{"compound": "Li₃Mn₂P₃O₁₂", "space_group": "P2₁/c", "method": "r²SCAN+U", "remark": "the magnetic order is undecided", "net magnetic moment μ [Bohr magnetons per atom]": 0.0}
{"compound": "AlNbZr", "space_group": "P6₃/mmc", "method": "r2SCAN", "ρ [g/cc]": 6.26, "cohesive energy of the solid [eV atom⁻¹]": 5.53, "N(EF) [per eV per atom]": 0.303}
{"compound": "CoGd₂BaO₅", "space_group": "Immm", "method": "PBE", "ρ [g/cc]": 7.62, "energy relative to the most stable decomposition products [meV/atom]": 62, "cohesive energy of the solid [eV atom⁻¹]": 5.98, "N(EF) [per eV per atom]": 0.24}
{"compound": "KTl3F6", "space_group": "R-3", "method": "HSE06", "calculated smallest valence-to-conduction band separation at the same k-point [eV]": 4.71, "ρ [g/cc]": 6.28, "energy relative to the most stable decomposition products [meV/atom]": -16}
{"compound": "FeCsCl₃F", "space_group": "Pmma", "method": "r²SCAN+U", "maximum local magnetic moment [μ_B]": 3.91, "μ0M [T]": 0.00, "magnetic energy difference ΔE = E_other − EFM (lowest-energy other order) [meV per magnetic atom]": -117.8}
{"compound": "KLi2H3S3", "space_group": "Cm", "method": "r2SCAN", "net magnetic moment μ [Bohr magnetons per atom]": 0.0}
{"compound": "BeMgF₄", "space_group": "I4₁/amd", "method": "r2SCAN", "volume [A^3/atom]": 10}
{"compound": "FeMnLaBaO₆", "space_group": "F4̄3m", "method": "r2SCAN", "ρ [g/cc]": 6.72, "energy relative to the most stable decomposition products [meV/atom]": 39, "cohesive energy of the solid [eV atom⁻¹]": 5.76}